DFT results

monoclinic ordered GaTe0.25Se0.25S0.5 in Pm by PET-OMat-S+D3(BJ) (machine-learned potential) → ΔH_f -0.55 eV atom⁻¹
Co2PtNi2Al5 in P4mm, neutral Al vacancy (next to 8 Co), 40-atom cell, from the pure elements by MACE-MPA-0 (machine-learned potential) → formation enthalpy 3.09 eV
tetragonal ordered Zr0.75Ti0.25AuIn2 in I4/mmm by SevenNet-0 (machine-learned potential) → ΔH_f -0.27 eV atom⁻¹
tetragonal Br5 Cs2 Ni1 (100) surface in I4mm, slab thickness = 7.5 Å by HSE06 hybrid DFT → ionization potential 6.83 eV